substrate-free Hf$_{0.5}$Zr$_{0.5}$O$_{2}$ film with a thickness of 6 cation layers, cut parallel to the (010) plane of the polar Pca21 crystal, polar axis c, Hf and Zr in alternate planes, bare | LDA on r²SCAN+rVV10 geometries (remark: not checked against measurements; it may have no barrier to the lower form; only metastable) | surface energy σ (mean of both faces) 2.0 J m-2 | ΔE$_{tot}$ w.r.t. the bulk P21/c phase 602.7 meV per cation | abs. face-to-face vacuum-level offset 0.00 eV